MACE-MPA-0 (machine-learned potential) run on cubic MgTaIrZn in No. 216, (110) slab, film 13.3 angstroms in thickness finished: surface energy = 1.44 J/m2
PBEsol run on tetragonal Ag8Sb in No. 139, (100) slab, film 8.7 angstroms in thickness finished: density of states within about 0.2 eV of the Fermi level = 0.245 states/eV per atom
LDA run on AuCu3-type UAl3, Si atom occupying an Al lattice site, site fraction 1/24 (remark: not the ground state; doubtful) finished: net spin moment of the cell = 14.84 μB
MACE-MPA-0 (machine-learned potential) run on tetragonal MgLa2SiO6 in No. 87 finished: formation energy = -3.30 eV/atom
PBEsol run on NaLi3Ti4Ir4Sn4 in P-43m finished: volume = 15.5 Å³/atom
TASK run on tetragonal ZnTaNO2 in No. 140 finished: computed band gap = 1.26 eV
mBEEF run on monoclinic Ba5Mg in No. 12, (100) slab, film 13.6 angstroms in thickness finished: work function = 2.45 eV
HSE12s run on tetragonal LaPdGe2Si in No. 107 finished: computed band gap = 0.00 eV
SevenNet-0 (machine-learned potential) run on monoclinic LaY3Hf2Zr2O14 in No. 12 finished: formation energy = -3.53 eV/atom
LDA run on wadsleyite (Mg2SiO4) in No. 74, Ag atom occupying a Si lattice site, site fraction 1/8 (remark: doubtful: it includes the strain energy of another functional's geometry) finished: substitution energy = 11.99 eV
HSE06 run on monoclinic ordered Cd0.4Hg0.2Zn0.4S in No. 8, (010) slab, film 4.0 angstroms in thickness finished: electron affinity = 3.47 eV
PBEsol run on monoclinic Hg3TeSe2 in No. 6 finished: energy of mixing from HgSe and HgTe in the R3m structure = 10.41 meV/atom